DFT results

Formula; Space group; Method; Result
CsFeIO₆; P312, #149; DFT (r2SCAN); "electric field gradient (EFG) Vzz at cesium nuclei -16.3 ×10²¹ V/m²; asymmetry parameter of the electric field gradient at Cs 0.01; Cs quadrupolar coupling constant CQ (absolute value) 1.35 MHz; highest Cs NQR frequency 0.289 MHz; electric field gradient (EFG) Vzz at iron nuclei -14.1 ×10²¹ V/m²; asymmetry parameter of the electric field gradient at Fe 0.05"
YPtSn₄; Cmcm, #63; DFT (r2SCAN); "electric field gradient (EFG) Vzz at yttrium nuclei 3.20 ×10²¹ V/m²; asymmetry parameter of the electric field gradient at Y 0.50"
InV₂O₅; Cmcm, #63; r²SCAN+U; "electric field gradient (EFG) Vzz at indium nuclei -4.34 ×10²¹ V/m²; asymmetry parameter of the electric field gradient at In 0.95; In quadrupolar coupling constant CQ (absolute value) 81.0 MHz; highest In NQR frequency 12.5 MHz; electric field gradient (EFG) Vzz at vanadium nuclei -3.44 ×10²¹ V/m²; asymmetry parameter of the electric field gradient at V 0.78"
Mg₄NiAg; P4/mmm, #123; DFT (r2SCAN); "electric field gradient (EFG) Vzz at nickel nuclei 0.65 ×10²¹ V/m²; asymmetry parameter of the electric field gradient at Ni 0.00; Ni quadrupolar coupling constant CQ (absolute value) 2.53 MHz; highest Ni NQR frequency 1.26 MHz; electric field gradient (EFG) Vzz at silver nuclei 0.32 ×10²¹ V/m²; asymmetry parameter of the electric field gradient at Ag 0.00"
FrLiMgTe2; I-4m2; r²SCAN+rVV10; "electric field gradient (EFG) Vzz at magnesium nuclei 0.43 ×10²¹ V/m²; asymmetry parameter of the electric field gradient at Mg 0.00; Mg quadrupolar coupling constant CQ (absolute value) 2.07 MHz; highest Mg NQR frequency 0.620 MHz; electric field gradient (EFG) Vzz at tellurium nuclei 9.88 ×10²¹ V/m²; asymmetry parameter of the electric field gradient at Te 0.88"
K₂Cu₂PdCl₆; C2/m, #12; r²SCAN+rVV10; "electric field gradient (EFG) Vzz at potassium nuclei -1.45 ×10²¹ V/m²; asymmetry parameter of the electric field gradient at K 0.54; K quadrupolar coupling constant CQ (absolute value) 2.12 MHz; highest K NQR frequency 1.11 MHz; electric field gradient (EFG) Vzz at copper nuclei 10.4 ×10²¹ V/m²; asymmetry parameter of the electric field gradient at Cu 0.24"
Zr₂Fe₃Al; P6₃/mmc, #194; DFT (r2SCAN); "electric field gradient (EFG) Vzz at aluminum nuclei -1.36 ×10²¹ V/m²; asymmetry parameter of the electric field gradient at Al 0.00; Al quadrupolar coupling constant CQ (absolute value) 4.81 MHz; highest Al NQR frequency 1.44 MHz"
Sc₂HfP; Cmcm, #63; DFT (r2SCAN); "electric field gradient (EFG) Vzz at scandium nuclei 0.67 ×10²¹ V/m²; asymmetry parameter of the electric field gradient at Sc 0.50; Sc quadrupolar coupling constant CQ (absolute value) 3.55 MHz; highest Sc NQR frequency 0.741 MHz; electric field gradient (EFG) Vzz at hafnium nuclei -20.2 ×10²¹ V/m²; asymmetry parameter of the electric field gradient at Hf 0.38"
C₁₀H₈BrNO₃; P2₁, #4; r²SCAN+rVV10; "electric field gradient (EFG) Vzz at nitrogen nuclei 3.04 ×10²¹ V/m²; asymmetry parameter of the electric field gradient at N 0.28; N quadrupolar coupling constant CQ (absolute value) 1.50 MHz; highest N NQR frequency 1.23 MHz; electric field gradient (EFG) Vzz at bromine nuclei 79.2 ×10²¹ V/m²; asymmetry parameter of the electric field gradient at Br 0.11"
Ra₃CaSn₂O₆; P3̄m1, #164; DFT (r2SCAN); "electric field gradient (EFG) Vzz at calcium nuclei -1.15 ×10²¹ V/m²; asymmetry parameter of the electric field gradient at Ca 0.00; Ca quadrupolar coupling constant CQ (absolute value) 1.14 MHz; highest Ca NQR frequency 0.243 MHz; electric field gradient (EFG) Vzz at tin nuclei -24.4 ×10²¹ V/m²; asymmetry parameter of the electric field gradient at Sn 0.00"
Mn₃CuAl₄; P4/mmm, #123; DFT (r2SCAN); "electric field gradient (EFG) Vzz at copper nuclei 0.94 ×10²¹ V/m²; asymmetry parameter of the electric field gradient at Cu 0.00; Cu quadrupolar coupling constant CQ (absolute value) 4.99 MHz; highest Cu NQR frequency 2.49 MHz"
La8PdIn2; Immm; DFT (r2SCAN); "electric field gradient (EFG) Vzz at palladium nuclei -9.79 ×10²¹ V/m²; asymmetry parameter of the electric field gradient at Pd 0.48; Pd quadrupolar coupling constant CQ (absolute value) 156 MHz; highest Pd NQR frequency 45.0 MHz; electric field gradient (EFG) Vzz at indium nuclei -3.65 ×10²¹ V/m²; asymmetry parameter of the electric field gradient at In 0.19"
La2MgIr4As3; P-4m2; DFT (r2SCAN); "electric field gradient (EFG) Vzz at lanthanum nuclei 6.26 ×10²¹ V/m²; asymmetry parameter of the electric field gradient at La 0.05; La quadrupolar coupling constant CQ (absolute value) 31.2 MHz; highest La NQR frequency 6.68 MHz; electric field gradient (EFG) Vzz at magnesium nuclei -0.70 ×10²¹ V/m²; asymmetry parameter of the electric field gradient at Mg 0.00"
Ta₃Fe₇NiPt; P3m1, #156; DFT (r2SCAN); "electric field gradient (EFG) Vzz at nickel nuclei -1.28 ×10²¹ V/m²; asymmetry parameter of the electric field gradient at Ni 0.00; Ni quadrupolar coupling constant CQ (absolute value) 5.02 MHz; highest Ni NQR frequency 2.51 MHz"
Sr₂MnPt₃Ge₄; P4̄m2, #115; DFT (r2SCAN); "electric field gradient (EFG) Vzz at strontium nuclei 1.80 ×10²¹ V/m²; asymmetry parameter of the electric field gradient at Sr 0.37; Sr quadrupolar coupling constant CQ (absolute value) 13.3 MHz; highest Sr NQR frequency 2.19 MHz; electric field gradient (EFG) Vzz at manganese nuclei 1.71 ×10²¹ V/m²; asymmetry parameter of the electric field gradient at Mn 0.00"
Cs₂MoS₄; Pnma, #62; r²SCAN+rVV10; "electric field gradient (EFG) Vzz at molybdenum nuclei -0.59 ×10²¹ V/m²; asymmetry parameter of the electric field gradient at Mo 0.79; Mo quadrupolar coupling constant CQ (absolute value) 0.316 MHz; highest Mo NQR frequency 0.087 MHz"